DFT results

r²SCAN gives an O atom (bonded to 1 In and 2 Ga; 2.45 Å from the defect) at an O vacancy holding one H (charge +1; as H on metal; the missing O was bonded to 2 In and 1 Ga; nearest metals Ga at 1.8 Å, In at 2.1 Å, In at 2.2 Å, Ga at 3.1 Å and Ga at 3.2 Å) in amorphous In-Ga-Zn-O (In:Ga:Zn = 1:3:2) (remark: such values missed their lab check; a learned potential made the glass) an oxygen-17 quadrupolar coupling C_Q of 5.89 MHz and a quadrupole asymmetry parameter η of 0.30. PBE0-D3(BJ)//ωB97X-D3(BJ) gives electron-attachment-induced OCH$_2$CF$_3$ loss from gas-phase SiF$_3$(OCH$_2$CF$_3$) giving SiF$_3$⁻ (remark: not checked against measurements) a minimum energy thermochemically required for the reaction at 0 K of 2.79 eV. ωB97M(2)//PBE0-D3(BJ) predicts that the gas-phase reaction SiH2Cl2 + NH3 → SiH2Cl(NH2) + HCl has an enthalpy of reaction at 298 K of 26.0 kJ/mol. HSE06 (relaxed in HSE06) gives N on O's site in amorphous InGaZnO4 (cooled at 3 K/ps) (at an O site originally bonded to Zn at 1.98 Å, In at 2.15 Å, In at 2.17 Å, In at 2.19 Å) (remark: a learned potential made the glass; not checked against measurements, and a related check on crystals missed; one site in one model) an effective U of the defect of 0.00 eV. transition-state theory on optB88-vdW//r2SCAN+rVV10 predicts that the reaction Ru(chd)(CO)3 → C9H7O3Ru* + H* (by C-H scission; Ru(chd)(CO)3 = tricarbonyl(1,3-cyclohexadiene)ruthenium) at a full inhibitor layer of acetylacetone (enol) (bound by Hacac → C5H7O2* + ½ H2; 2.5 per nm²), less one molecule per cell, on bare (0001) face of ruthenium (1.57 nm² supercell, gas pressure 10 Pa) (remark: not checked against measurements; with estimated vibrations) has an Arrhenius activation energy E$_a$ with the adsorbed state as initial state, T = 250 °C of 1.13 eV, a log10 of the surface reaction rate constant relative to the adsorbed state, k in s⁻¹, T = 250 °C of 2.2, a log10 k$_r$ (reverse reaction, k$_r$ in s⁻¹) at 250 °C of 5.1 and a log10 of the reaction probability per surface collision at 250 °C of 0.0. binary-encounter-Bethe (BEB) theory on Hartree-Fock orbitals with an ωB97M-V threshold predicts that gaseous Si(SiH3)Cl3 (name: trichloro(silyl)silane) (remark: not checked against measurements) has a maximum total electron-impact ionization cross section of 15.6 Å² and an electron ionization (EI) cross-section peak energy of 68 eV. rev-vdW-DF2 with HSE06 band edges predicts that hydrogen on the oxygen site in rutile GeO$_2$ (P4$_2$/mnm, No. 136) (atoms exchanged with reservoirs of the pure elements) (remark: not checked against measurements) has an E$_{form}$ (E$_F$ at midgap) of 3.15 eV and an energetically most favorable charge state, Fermi level halfway between VBM and CBM of 1 e. PBEsol on rescaled r2SCAN geometries predicts that an extra H atom in amorphous Pd78Cu6Si16 (in one cell, at the highest saddle of the easiest endless path, with nearby atoms Cu 1.67, Pd 1.70, Pd 1.76 Å away, without zero-point energy) (remark: the same calculation in r2SCAN missed its lab check on diffusion barriers; for H in metallic glasses such barriers are mostly above the measured ones; a learned potential made the glass) has a per-atom permeation barrier relative to gaseous H$_2$ of -0.04 eV and a diffusivity activation energy (E$_a$) of 0.37 eV. HSE06 on r2SCAN geometries gives an O atom (bonded to 2 In and 1 Zn; 2.85 Å from the defect) at an O vacancy (charge 0; the missing O was bonded to 1 In, 1 Ga and 2 Zn; nearest metals In at 1.4 Å, Zn at 1.8 Å, Zn at 2.6 Å, Ga at 3.0 Å and Ga at 3.6 Å) in amorphous In-Ga-Zn-O (In:Ga:Zn = 3:1:2) (remark: such values missed their lab check; a learned potential made the glass) an oxygen-17 quadrupolar coupling C_Q of 5.81 MHz. r2SCAN + dilute-defect thermodynamics predicts that ZrSi (Cmcm) (0.2 at.% excess Zr) (remark: this method missed its lab check on diffusion in compounds; a lower path may exist) has an effective activation energy for diffusion via Si vacancies along the b axis at 300 °C (formation + migration) of 5.43 eV, an effective activation energy for diffusion via Zr vacancies along the b axis at 300 °C (formation + migration) of 8.96 eV, an E$_a$ = E$_f$ + E$_m$ for diffusion along [010] mediated by Si antisite-vacancy pairs at 300 °C, effective value of 14.36 eV, an E$_a$ = E$_f$ + E$_m$ for diffusion along [010] mediated by Zr antisite-vacancy pairs at 300 °C, effective value of 4.47 eV, a Q$_{2V}$,eff (∥ b, 300 °C), E$_f$,2V + E$_m$,2V of 6.78 eV and an E$_a$^eff (Si_i, b axis, 300 °C), formation + migration of 9.28 eV. HSE predicts that iron in an interstitial position in β-Si$_3$N$_4$ (charge 0, spin 1, about S6 symmetry, nucleus: Fe with 6 N at 2.47 to 2.48 Å and 6 Si at 2.77 Å, part of the defect and with the most spin) (remark: transition-metal guests' couplings missed their lab check; the orbital term is left out, and may be large) has an A$_{iso}$(⁵⁷Fe) of -83.9 MHz and an axial component T of the ⁵⁷Fe hyperfine tensor (A∥ = a$_{iso}$ + 2T) of -1.21 MHz. optB88-vdW//rev-vdW-DF2 predicts that the reaction Mo(N(CH3)2)4* → Mo(N(CH3)2)3* + N(CH3)2* on Mo(110) precovered with 3.4 C2H5 per nm² (1.75 nm² cell) (remark: the same calculation in rev-vdW-DF2 missed its lab check on clean surfaces' barriers) has an intrinsic activation energy of the surface step, from the adsorbed reactant of 0.53 eV, an E$_{TS}$ − E(gas-phase reactant) of -2.10 eV and a TS energy shift, covered minus clean surface, gas-referenced of 1.84 eV. r2SCAN with semicore states predicts that an O atom (bonded to 1 Ga and 3 Zn at 1.92 to 2.09 Å) in amorphous In-Ga-Zn-O (In:Ga:Zn = 1:3:6) (pristine, quenched model 2) (remark: such values missed their lab check; a learned potential made the glass) has an oxygen-17 quadrupolar coupling C_Q of -1.73 MHz. LDA gives Ga-doped wurtzite AlN with Ga on 50% of cation sites (zero external stress, random alloy modelled by one Al$_{24}$Ga$_{24}$N$_{48}$ SQS) a cell parameter a of 3.119 angstrom and a c-axis lattice parameter of 5.053 angstrom. r2SCAN+rVV10 predicts that CoCp2 adsorbed on a free monolayer of MoS2 (coverage 0.72 per nm², intact) (remark: the gap nearly closes, so it's sensitive to the cell and method) has a net Bader charge of the adsorbate of 0.38 e, a vacuum-level change caused by the adsorbate of -1.48 eV and an absolute Hirshfeld spin moment of the adsorbate of 0.56 Bohr magnetons. B3LYP-D4/C-PCM with no outer waters gives aqueous [Ga(C6H5N3)(OH)(H2O)4]²⁺ (octahedral, singlet, ligand bound by 1 ring N, protonated at ring N; ligand, in any protonation state: benzotriazole) a harmonic frequency of the highest-energy normal mode of 3814 1/cm.